Within r²SCAN+rVV10, a C atom (in C12H9Co2O6; bonded to O and Co, and to 3 Ru of the surface; one of 2 alike) of reacted dicobalt hexacarbonyl tert-butylacetylene (split into C12H9Co2O6 (on O and Ru) and H (on Ru)) on Ru(0001)-(2×2) with 0.25 ML of O in hcp sites (adsorption density 0.57 nm⁻²) (remark: other products may be lower) is found to have a C–O bond length of 1.24 angstrom, a C–Co bond length of 1.89 angstrom, a min. C-Ru bond length (to surface) of 2.10 angstrom, a longest C–Ru bond length to the surface of 2.27 angstrom and a perpendicular height above the outermost heavy atom of the adsorbate-free substrate of 0.4 angstrom.

Within r²SCAN+rVV10, a C atom (in C5H7O2, which has no bond to the surface; bonded to O and 2 C; one of 2 alike) of reacted acetylacetone (enol) (split into C5H7O2 (with no bond to the surface) and H (on N)) on (10-10)-oriented AlN whose outermost Al atoms each carry one NH2 and whose outermost N atoms each carry one H (adsorption density 1.08 nm⁻²) (remark: other products may be lower) is found to have a C–O bond length of 1.27 angstrom, a smallest bonded C–C distance of 1.40 angstrom, a longest C–C bond of 1.51 angstrom and a perpendicular height above the outermost heavy atom of the adsorbate-free substrate of 2.0 angstrom.

Within HSE06 at r²SCAN's lattice, a C–Y defect pair (C_O–Y_Hf) in hafnium zirconate (space group Pc) (orthorhombic (polar), (001) planes occupied alternately by Hf and Zr, defect charge -1, O site with CN = 4, C1 local symmetry) is found to have a length of the defect's C-O bond of 1.558 angstrom.

Within HSE06 at r²SCAN's lattice, a C–Y defect pair (C_O–Y_Hf) in hafnium(IV) oxide (space group Pca21) (net charge -1, oxygen site of coordination number 4, defect symmetry C1) is found to have a length of the defect's C-O bond of 1.581 angstrom.

A C atom (in C4MoO4; bonded to O and Mo) of reacted Mo(CO)6 (split into C4MoO4 (on Ti), C (on Ti), O (on Ti) and CO (on Ti)) on clean Ti(0001) (adsorption density 0.84 nm⁻²) was studied in r²SCAN+rVV10 (remark: other products may be lower), where its C–O bond length equals 1.15 angstrom, its C–Mo bond length equals 1.98 angstrom and its perpendicular height above the outermost heavy atom of the adsorbate-free substrate equals 3.5 angstrom.

Within PBEsol at r²SCAN's lattice, a C–Mg defect pair (C_O–Mg_Zr) in monoclinic zirconium(IV) oxide (net charge 0, oxygen site of coordination number 3, defect symmetry C1) is found to have a length of the defect's C-O bond of 1.311 angstrom.

Within r²SCAN+rVV10, a C atom (in C10H9Co2O4; bonded to O and Co; one of 2 alike) of reacted dicobalt hexacarbonyl tert-butylacetylene (split into C10H9Co2O4 (on Ir), 2 × CO (on Ir) and H (on Ir)) on clean Ir(111) (adsorption density 0.63 nm⁻²) (remark: other products may be lower) is found to have a C–O bond length of 1.14 angstrom, a C–Co bond length of 1.74 angstrom and a perpendicular height above the outermost heavy atom of the adsorbate-free substrate of 3.8 angstrom.